DFT results

Calculations on WRu₃Co₂ (space group P6̄m2, #187) with rMS-RPBEl yield a formation energy from the elements of 0.18 eV/atom.
With HSE06 hybrid DFT, we obtain for CaRh3SnGe (space group P-6m2) a mean atomic volume of 18.4 Å³ per atom.